Compound	Symmetry	System	Functional	Remark	Result
CdZnSe2	P3m1, #156	-	PBEsol	doubtful: the differences between the cells may be largely numerical noise or rounding	direction-averaged hole mass m_h (harmonic mean) 0.194 m_0
BiVTe4	P-6m2	-	PBE+D3(BJ)	-	formation energy from the elements -0.07 eV per atom
Cs4MnCo3F12	C2/m, #12	-	PBE+U	-	net spin moment 0.20 μ_B/atom
Al9PtNi2	P4/mmm, #123	-	PET-OMat-S (machine-learned potential)	-	frequency of the lowest Γ-point optical mode (negative values denote imaginary frequencies) 38.32 cm⁻¹
MnFePt2	P4/mmm, #123	-	MACE-MPA-0 (machine-learned potential)	not the ground state	mean atomic volume 14.4 Å³/atom
Cu2ZnGeTe4	I-42m, #121	+2.4% equibiaxial strain in (001)	PET-OMat-S (machine-learned potential)	-	strain-induced change in total energy 5.701 meV/atom; mean in-plane stress (negative in compression) 1.285 GPa
SnZnO2	C2/m, #12	-	HSE06	-	theoretical bandgap 1.44 eV
SnGeTi4O12	C2, #5	-	SevenNet-0 (machine-learned potential)	-	mean atomic volume 18.9 Å³/atom
CaBi3	Pm-3m, #221	-	MACE-MPA-0 (machine-learned potential)	-	mean atomic volume 31.4 Å³/atom
ZrSnSe4	-	sheet, on the lattice of ZrSnS4	WC	-	DOS near E_F (about ±0.2 eV) 0.210 states/eV per atom
IrPtNi2Si4	Pm	-	SevenNet-l3i5 (machine-learned potential)	-	formation energy from the elements -0.61 eV per atom
HfPtS4	-	two-dimensional crystal, +0.5% in-plane biaxial strain	HSE03	-	theoretical min. direct gap 1.946 eV
Si5GeN8	Pm, #6	(001) biaxial strain, ε_∥ = +4.5%, ε_⊥ = 0	MACE-MPA-0 (machine-learned potential)	-	strain-induced change in total energy 64.18 meV/atom; mean in-plane stress (negative in compression) 18.63 GPa
AuSbTe2O8	P2	-	PBEsol	-	crystal density 6.510 g/cm³; nearest-neighbor distance averaged over all atoms 1.963 Å; lattice parameter a 5.206 Å; unit-cell edge length b 6.569 Å; length of lattice vector c 5.382 Å; angle between the a and c axes of the conventional cell 103.4 deg
rock-salt TiN	Fm-3m	-	PW91	doubtful	Fermi-surface average of v_F 7.044 10⁵ m/s
Mo3IrO8	R-3, #148	-2.4% equibiaxial strain in (0001)	LDA	-	net spin moment 0.24 μ_B/atom